First-principles data

Q: What does r2SCAN+D3(BJ) give for a Ta_Hf center in Cu₂HfP₂ (P-3m1, #164) (on 1 of 6 sublattice sites)?
A: The substitution energy is 2.1 eV.

Q: What does r2SCAN+D3(BJ) give for an I_Se center (next to 2 Al and 1 As) in AlAsSe₃ (C2/m, #12) (on 1 of 18 sublattice sites)?
A: The substitution energy is 0.7 eV.

Task: estimate the DFT (PBEsol) result for a neutral v_Pd center (site 2 of 2) in Pd₆InSb (P4/mmm, #123) (32-atom supercell, elemental reference states).
Answer: ΔEf 1.3 eV

Task: estimate the DFT (r2SCAN) result for a neutral Ba vacancy in BaZnIn3 (I4mm) (25-atom cell, from the pure elements).
Answer: ΔEf 3.4 eV

Q: What does hybrid DFT (HSE06) give for a KGdTe₂(10-10) slab (R-3m, #166) (7.7 Å thick film)?
A: The net magnetic moment μ is 1.8 μ_B/atom.

Q: What does hybrid DFT (HSE06) give for a SrMgZn₂Ge₂(11-20) slab (P-3m1, #164) (6.4 Å thick film)?
A: The work function φ is 4.1 eV.

Q: What does hybrid DFT (HSE06) give for a neutral Heᵢ center in KAgRuCl₆ (P312, #149) (27-atom supercell)?
A: The calculated HOMO-LUMO energy gap ΔEHL is 1.232 eV, the total magnetization of the cell is 6 μB and the largest on-site spin moment is 1.512 μB.

Task: estimate the DFT (PBEsol) result for Cd₃ZnS₃Se (Cm, #8).
Answer: lowest ω_opt(Γ) (< 0 if imaginary) 39.83 cm-1

Task: estimate the r2SCAN+rVV10 result for a Ni₃P(001) slab (Cmcm, #63) (9.9 Å thick film).
Answer: calculated bandgap energy 0.0 eV
In experiments on bulk Ni3P (I-4), the band gap is 0 eV (a metal, no gap).

Q: What does HSE06+D3 give for a two-dimensional crystal of HfSnS₄ (Pmc2₁, #26) (1 monolayer)?
A: The mean nearest-neighbour distance is 2.536 Å, the thickness excluding van der Waals radii is 2.900 Å, the a-axis lattice constant is 3.623 Å and the cell parameter along the b axis is 6.353 Å.

Q: What does DFT (LDA) give for SrZnBiH (P3m1, #156)?
A: The direction-averaged hole mass mh (harmonic mean) is 0.050 m0.

Q: What does hybrid DFT (HSE06) give for HfTi₃C₂N₂ (R3m, #160) (remark: doubtful: it includes the strain energy of another functional's geometry)?
A: The formation energy is -1.4 eV per atom.

Q: What does DFT (r2SCAN) give for a Ta_W center in a sheet of WOF₃ (on 1 of 4 sublattice sites)?
A: The electronic density of states near the Fermi level (within about 0.4 eV) is 0.366 states/eV per atom.

Task: estimate the PET-MAD-S 1.6 (machine-learned potential) result for Ca₃PbCu₄As₄F₄ (I4mm, #107).
Answer: formation energy -1.7 eV per atom

Q: What does DFT (r2SCAN) give for a neutral Si_C center in Ge₅Si₂C (Cm, #8) (32-atom supercell)?
A: The average outward breathing displacement of the defect's nearest neighbours is 0.287 Å and the max. displacement of host atoms is 0.294 Å.

Q: What does DFT (r2SCAN) give for a Sb_Si center (site 1 of 4) in SnSi₄C₅ (P3m1, #156) (on 1 of 16 sublattice sites)?
A: The calculated widest band gap in the vicinity of the Fermi level is 1.006 eV and the calculated HOMO-LUMO energy gap ΔEHL is 0.000 eV.

Task: estimate the DFT (r2SCAN) result for La₄Cs₄Se₃STe₄ (R3m, #160).
Answer: direction-averaged hole mass mh (harmonic mean) 0.641 m0 and excess enthalpy over a mechanical mixture of R3m LaCsSeTe and R3m LaCsSTe 0.972 meV atom⁻¹

Task: estimate the r2SCAN50 result for a neutral O vacancy (site 6 of 9) in SrPb2Ti3O9 (Pm) (30-atom cell).
Answer: calculated HOMO-LUMO energy gap ΔEHL 3.579 eV

Q: What does DFT (r2SCAN) give for Si substituting for C in RbC2O2 (P-1) (1 in 12)?
A: The a-axis lattice constant is 4.167 Å, the cell parameter along the b axis is 7.029 Å, the c-axis lattice parameter is 6.763 Å, the average distance from the impurity site to its closest neighbour is 1.556 Å and the relative variation of the volume per atom is 6.218 %.

Q: What does DFT (PBEsol) give for a C_N center (next to 3 V and 3 Zr) in ZrTiVN₃ (P3m1, #156) (dopant: C, 8.33%) (remark: doubtful: the cells may differ in a second way, such as a distortion that only some of them made, so their differences needn't come from the stated change)?
A: The electronic density of states near the Fermi level (within about 0.4 eV) is 0.474 states/eV per atom.

Q: What does rVV10 give for a neutral Clᵢ center in AlSCl (P2₁/m, #11) (48-atom supercell) (remark: doubtful: the cell isn't fully relaxed)?
A: The total magnetization of the cell is 0.042 μB and the largest on-site spin moment is 0.007 μB.

Q: What does DFT (PBEsol) give for a scheelite-type NdAsO₄(001) slab (5.7 Å thick film)?
A: The mean nearest-neighbour distance is 1.814 Å, the slab thickness between the outermost nuclei is 4.645 Å and the closest atom–atom distance is 1.689 Å.

Task: estimate the DFT (r2SCAN) result for a FePd₃(100) slab (I4/mmm, #139) (7.7 Å thick film).
Answer: electronic density of states near the Fermi level (within about 0.2 eV) 0.622 states/eV per atom, spin polarization ratio near the Fermi energy -48.27 % and largest on-site spin moment 3.590 μB

Task: estimate the PBEsol+SOC result for a NdP₅(001) slab (P2₁/m, #11) (5.2 Å thick film) (remark: doubtful: the result may owe much to the strain of another method's geometry).
Answer: work function φ 4.4 eV

Task: estimate the r2SCAN+rVV10 result for PtSSe (P3m1, #156).
Answer: a-axis lattice constant 3.639 Å and c-axis lattice parameter 20.96 Å

Q: What does hybrid DFT (HSE06) give for KMnF₄ (P2₁/c, #14)?
A: The largest on-site spin moment is 3.443 μB.
Experimentally, it has an ordered moment of 3.06 μB (for Mn, low temperature, neutron diffraction).

Q: What does HISS give for LaGd3Cd12 (P-6m2)?
A: The electronic density of states near the Fermi level (within about 0.4 eV) is 0.436 states/eV per atom, the spin polarization ratio near the Fermi energy is -6.57 % and the largest on-site spin moment is 7.243 μB.

Q: What does DFT (r2SCAN) give for MnFe₃Co (Imm2, #44)?
A: The electronic density of states near the Fermi level (within about 0.2 eV) is 0.861 states/eV per atom and the spin polarization ratio near the Fermi energy is -38.40 %.

Q: What does DFT (r2SCAN) give for Ga₃Al₃P₅Sb (Cm, #8)?
A: The calculated widest band gap in the vicinity of the Fermi level is 1.058 eV and the calculated HOMO-LUMO energy gap ΔEHL is 1.058 eV.

Task: estimate the r2SCAN-L result for Mn substituting for Mg in MgMoN2 (P63/mmc) (5.56% Mn).
Answer: total magnetization of the cell 4.999 μB and largest on-site spin moment 4.172 μB

Task: estimate the DFT (r2SCAN) result for Ni₆Pd₂Sn₃Sb (Pmm2, #25).
Answer: ΘD (elastic) 293.0 K

Task: estimate the PET-OMat-S (machine-learned potential) result for ScPt5Zn4 (P4/mmm) (remark: without LO-TO splitting).
Answer: highest optical phonon frequency at Γ 249 cm-1